* OH-terminated amorphous Ta2O5 (4.7 OH nm⁻²), C atom (in C4H12N2Ti; bonded to 3 H and N; one of 4 alike) of the adsorbed product of the step O-H* + O-Ti(NMe2)3* → (O)2Ti(NMe2)2* + HNMe2 (earlier: Ti(NMe2)4 binds at O-H and loses NMe2 as HNMe2), coverage 0.79 per nm²: PBEsol ΔSCF on r²SCAN+rVV10 geometries (remark: not checked against measurements; one small patch, and a learned potential made the glass; the surface is metastable, as it has a lower form; the product may have lower forms) carbon 1s core-level binding-energy shift relative to C bonded to 3 H and N in gaseous Ti[N(CH3)2]4, mean of 8 atoms of this kind -0.86 eV
* clean GaAs(110) slab, C atom (bonded to H, 2 C and Co; one of 5 alike) of intact adsorbed CoCp(CO)2, coverage 0.74 per nm²: HSE06 ΔSCF on r²SCAN+rVV10 geometries (remark: not checked against measurements; less sure, as electrons probably drifted into a level that the hole pulls down) core-level C 1s binding-energy shift (relative to C bonded to H, 2 C and Co in gaseous CoCp(CO)2) -0.30 eV